HSE06 predicts that the Se(Cl) defect (site 1 of 2) in Na₂CaGeCl₆ (R3, No. 146) (1 in every 24 substituted) has a cell parameter a of 6.981 Å, a lattice parameter c of 18.61 Å, an average of the 4 shortest interatomic distances from the doping site of 2.791 Å and a change in average atomic volume of -0.078 %.
r2SCAN predicts that AgCu₂GaTe₄ (Amm2, No. 38) has a cell parameter a of 4.260 Å, a b of 8.629 Å, a lattice parameter c of 11.99 Å, a density of 6.141 g/cc, a mean nearest-neighbor separation of 2.566 Å and an average distance from Ag to its 4 nearest neighbors of 2.713 Å.
HSE06 gives Ir substituting for Sr in scheelite-type SrMoO4 (I41/a) (1 in 4) a cell parameter a of 5.470 Å, a lattice parameter c of 12.01 Å, an average of the 8 shortest interatomic distances from the doping site of 2.539 Å and a change in average atomic volume of 1.319 %.
r²SCAN+D3(BJ) gives Ru₈SeCl₁₉Br₄ (Amm2, No. 38) a cell parameter a of 10.54 Å, a b of 11.32 Å and a lattice parameter c of 12.42 Å.
r2SCAN gives the Ag(Mo) defect in bcc Mo (1 in every 32 substituted) a cell parameter a of 3.154 Å, an average of the 8 shortest interatomic distances from the doping site of 2.797 Å and a change in average atomic volume of 0.292 %.
rVV10 gives Ca2HgI4 (R-3m) a cell parameter a of 4.456 Å and a lattice parameter c of 49.24 Å.
r2SCAN predicts that the Cl(S) defect (site 3 of 3) in wurtzstannite Cu₂HgGeS₄ (1 in every 16 substituted) has a cell parameter a of 7.749 Å, a b of 6.600 Å, a lattice parameter c of 6.332 Å, an average of the 4 shortest interatomic distances from the doping site of 2.609 Å and a change in average atomic volume of 1.694 %.
PBEsol gives the Gd(Hf) defect in cotunnite HfO₂ (Pnma, No. 62) (doped with 12.5% gadolinium) a cell parameter a of 5.580 Å, a b of 3.329 Å, a lattice parameter c of 6.512 Å, an average of the 9 shortest interatomic distances from the doping site of 2.372 Å and a change in average atomic volume of 2.977 %.
r2SCAN predicts that La₄IrPdTe₂ (P2/m, No. 10) has a cell parameter a of 7.466 Å, a b of 4.318 Å and a lattice parameter c of 8.069 Å.
PBEsol gives CoAgAl₂ (I-4m2, No. 119) a cell parameter a of 3.655 Å and a lattice parameter c of 8.143 Å.
r2SCAN predicts that the S(C) defect in Hf₂TlC MAX phase (doped with 12.5% sulfur) has a cell parameter a of 3.364 Å, a lattice parameter c of 14.68 Å, an average of the 6 shortest interatomic distances from the doping site of 2.427 Å and a change in average atomic volume of 1.739 %.
HSE06 gives KLaS₂ (R-3m, No. 166) a cell parameter a of 4.282 Å, a lattice parameter c of 22.04 Å, a density of 3.447 g/cc, a mean nearest-neighbor separation of 2.999 Å and a min. internuclear distance of 2.908 Å. In experiments on it, a = 4.264 Å (α-NaFeO2 type, X-ray diffraction).
r2SCAN gives FeCo5Ga2 (I4/mmm) a cell parameter a of 4.041 Å and a lattice parameter c of 11.35 Å.
r²SCAN+D3(BJ) gives the Al(Ta) defect in TaS₂ (R-3m, No. 166) (1 in every 8 substituted) a cell parameter a of 3.387 Å, a lattice parameter c of 35.64 Å, an average of the 6 shortest interatomic distances from the doping site of 2.401 Å and a change in average atomic volume of 0.358 %.
r2SCAN gives the Sn(In) defect (next to 2 As and 2 P) in In₃Ga₂P₄As (I-4m2, No. 119) (1 in every 9 substituted) a cell parameter a of 4.075 Å, a lattice parameter c of 29.14 Å, an average of the 4 shortest interatomic distances from the doping site of 2.607 Å and a change in average atomic volume of 1.044 %.
r2SCAN predicts that Li substituting for Cu (next to 2 Ag and 10 Cu) in NiAg2Cu5 (Pmmm) (1 in 20) has a cell parameter a of 2.690 Å, a b of 5.304 Å, a lattice parameter c of 7.236 Å, an average of the 12 shortest interatomic distances from the doping site of 2.695 Å and a change in average atomic volume of 0.591 %.